compound & space group & case & observed & theory & result \\
\hline
Hf2SnO6 & Pbcn & - & - & r2SCAN & density 8.69 g/cc; E_coh 6.80 eV atom⁻¹ \\
RbP3O8 & P1 & - & - & r2SCAN & density 2.29 g/cc; E_coh 5.04 eV atom⁻¹ \\
CuCoO2(OH)2 & Pm & - & - & r2SCAN+rVV10 & density 5.43 g/cc; decomposition energy (negative if stable) -6 meV per atom; E_coh 4.21 eV atom⁻¹ \\
K2NaMoF6 & Fm-3m & - & density = 3.2 g/cm³ (elpasolite, powder) & PBE & density 3.19 g/cc; decomposition energy (negative if stable) 6 meV per atom; E_coh 4.24 eV atom⁻¹ \\
Tl2TcCl6 & Fm-3m & - & - & r2SCAN+rVV10 & density 5.20 g/cc; decomposition energy (negative if stable) -119 meV per atom; E_coh 3.37 eV atom⁻¹ \\
Ba2Ag2NiO2Se2 & I4/mmm & - & - & r2SCAN & density 6.88 g/cc; decomposition energy (negative if stable) 62 meV per atom; E_coh 4.26 eV atom⁻¹ \\
Th7B2C3 & Pm & - & - & PBE & density 10.73 g/cc; decomposition energy (negative if stable) 8 meV per atom; E_coh 6.95 eV atom⁻¹; density of states at the Fermi level 0.87 per eV per atom \\
NaCuFe2O4 & P2_1 & - & - & r2SCAN & density 4.41 g/cc; decomposition energy (negative if stable) 57 meV per atom; E_coh 4.67 eV atom⁻¹ \\
Gd6CoCuCd & Immm & - & - & r2SCAN & density 8.12 g/cc; decomposition energy (negative if stable) 8 meV per atom; E_coh 3.89 eV atom⁻¹; density of states at the Fermi level 0.68 per eV per atom \\
SrRu2O6 & P-31m & - & - & r2SCAN & density 5.17 g/cc; E_coh 5.16 eV atom⁻¹ \\
ordered Mg0.5Zn0.5S & Pna2_1 & - & - & PBE & density 2.95 g/cc; decomposition energy (negative if stable) 12 meV per atom; E_coh 3.30 eV atom⁻¹ \\
Zr2Co11 & R-3m & - & - & PBE & density 8.33 g/cc; decomposition energy (negative if stable) 145 meV per atom; E_coh 5.23 eV atom⁻¹; density of states at the Fermi level 1.44 per eV per atom \\
NaNi2InF8 & C2/m & - & - & r2SCAN+U & density 4.33 g/cc; decomposition energy (negative if stable) 71 meV per atom \\
BeMn(OH)4 & P2_1 & - & - & PBE & density 2.30 g/cc; decomposition energy (negative if stable) 49 meV per atom; E_coh 4.33 eV atom⁻¹ \\
GdCrTeO6 & P-31c & - & - & r2SCAN+U & density 6.35 g/cc; decomposition energy (negative if stable) -26 meV per atom \\
K2BaSnSe4 & I-42m & - & K2BaSnSe4 (trigonal): density = 4.142 g/cm³ (single crystal, 153 K, calculated from X-ray cell) & r2SCAN & density 4.29 g/cc; decomposition energy (negative if stable) 17 meV per atom; E_coh 3.53 eV atom⁻¹ \\
LaCI & C2/m & - & - & r2SCAN+rVV10 & density 5.42 g/cc; E_coh 5.57 eV atom⁻¹; density of states at the Fermi level 0.32 per eV per atom \\
Ar2SrMoF6 & Fm-3m & - & - & r2SCAN+U & density 3.60 g/cc; decomposition energy (negative if stable) 6 meV per atom \\
CsCu2NiF9 & Cmmm & - & - & r2SCAN & density 4.63 g/cc; decomposition energy (negative if stable) 3 meV per atom; E_coh 3.70 eV atom⁻¹; density of states at the Fermi level 0.50 per eV per atom \\
LuOs2B2 & Fdd2 & no spin & - & r2SCAN & density 13.55 g/cc; E_coh 7.10 eV atom⁻¹; density of states at the Fermi level 0.28 per eV per atom \\
Cu3SnSe2S2 & Pmn21 & - & - & PBE & density 5.17 g/cc; decomposition energy (negative if stable) -4 meV per atom; E_coh 3.44 eV atom⁻¹; density of states at the Fermi level 0.46 per eV per atom \\
Re3Al2 & I4/mmm & - & - & r2SCAN & density 14.29 g/cc; E_coh 6.11 eV atom⁻¹; density of states at the Fermi level 0.77 per eV per atom \\
Hg2NiPd3S6 & P-3m1 & - & - & r2SCAN+rVV10 & density 7.48 g/cc; E_coh 3.57 eV atom⁻¹; density of states at the Fermi level 0.143 per eV per atom \\
Ba2CoH5 & I4mm & no spin & - & r2SCAN & density 4.63 g/cc; E_coh 3.06 eV atom⁻¹ \\